PtSi3As2 (P1), Ge-on-Si substitution (Ge_Si) (site 1 of 6), 1 in 18 | DFT-PBEsol | theoretical widest gap near the Fermi level 0.243 eV | theoretical gap between filled and empty levels 0.243 eV
Fr3TeSe (P3) | DFT-PBEsol | theoretical widest gap near the Fermi level 0.927 eV | theoretical gap between filled and empty levels 0.927 eV
A-type yttrium(III) oxide, Mn dopant on an Y site, 1 in 12 | DFT-HSE06 (remark: doubtful) | theoretical widest gap near the Fermi level 2.524 eV; vs lab value: undoped Y2O3 (Ia-3): band gap 5.5 eV
Ra2IrNiO6 (Fm-3m), neutral O vacancy (V_O), 30-atom cell | PBE0 (remark: doubtful) | theoretical widest gap near the Fermi level 0.827 eV | theoretical gap between filled and empty levels 0.827 eV
P (Amm2), Se substituting for P (site 4 of 4), 1 in 24 | HSE06+D3(BJ) | theoretical widest gap near the Fermi level 0.314 eV | theoretical gap between filled and empty levels 0.000 eV; vs lab value: undoped P (black phosphorus, Cmce): band gap 0.31 eV (single crystal, direct, bulk)
Ba4Bi2O (P21/m), neutral interstitial Cu atom (Cu_i), 28-atom cell | DFT-HSE06 | theoretical widest gap near the Fermi level 0.952 eV | theoretical gap between filled and empty levels 0.000 eV
KNaMg2Bi2 (P4mm), neutral K vacancy, 24-atom cell | DFT-HSE06 | theoretical widest gap near the Fermi level 0.672 eV | theoretical gap between filled and empty levels 0.000 eV
NaMoO2 (P-1), neutral Na vacancy (V_Na) (site 1 of 2), 32-atom cell | SCAN+rVV10 | theoretical widest gap near the Fermi level 1.097 eV | theoretical gap between filled and empty levels 0.000 eV